crystal	space group	functional	heat of formation [eV per atom]
Al4PtFe3	P4/mmm	DFT (r2SCAN)	-0.43
PdBiSe	F-43m	DFT (r2SCAN)	-0.23
Sr3ZrTi2O9	C2/m	DFT (r2SCAN)	-3.48
BeNaSb	P6_3/mmc	DFT (r2SCAN)	-0.30
Cs2KSn2Br7	I4/mmm	r2SCAN+rVV10	-1.41
Fe2TiIn	P4/mmm	DFT (r2SCAN)	0.02
CoMn2Fe3(PO4)6	P1	r2SCAN+U	-2.15
NaBa4Re3O12	Im-3m	DFT (r2SCAN)	-2.40
La4N2SeS2	C2/m	r2SCAN+rVV10	-2.12
Sn3Y10As3	P-62m	DFT (r2SCAN)	-1.03
FeHfS3O12	Cc	r2SCAN+U	-1.99
ZrTeSeS	P2_1/m	r2SCAN+rVV10	-1.21